clean anatase TiO₂(101), surface O atom (bonded to 2 Ti, and to Hf of the adsorbate; level with the adsorbate-free surface's top heavy atom; one of 3 alike) beside the adsorbed product of the step Hf(NMe2)3* → Hf(NMe2)2* + NMe2* (earlier: Hf(NMe2)4 dissociates at its bond to NMe2), surface concentration Γ = 0.86 nm⁻² by r2SCAN+rVV10 (remark: the product may have lower forms) => minimum bond distance r_min(O–Ti) 1.85 angstrom, longest O–Ti bond length 2.09 angstrom, length of the O-Hf bond to the adsorbed species 2.11 angstrom